formula, symmetry, system, functional, remark, result
4H-SiC, "P63mc, No. 186", "substitutional rhodium impurity at the silicon site, 4H polytype, charge 0, spin 1/2, on the hexagonal site of Si, about Cs symmetry, nucleus: Si with 4 C at 1.84 to 1.89 Å, 3.12 Å from the atom with the most spin, mean of 2 alike", DD-PBE0 on HSE06 geometries, -, net spin on the atom (in its Voronoi cell) 0.012 electrons
o-HfO2, "Pca21, No. 29", "fluorine-scandium pair (F_O–Sc_Hf), charge -1, spin 1/2, on the O site with 3 Hf at a mean 2.10 Å, about C1 symmetry, nucleus: F with 1 Sc at 2.14 Å and 2 Hf at 2.18 to 2.32 Å, part of the defect, 2.32 Å from the atom with the most spin", DFT-HSE06, this charge is never the stable one; the electron may be partly the host's own, net spin on the atom (in its Voronoi cell) 0.077 electrons; net s spin on the atom (in its PAW sphere) 0.003 electrons; net p spin on the atom (in its PAW sphere) 0.012 electrons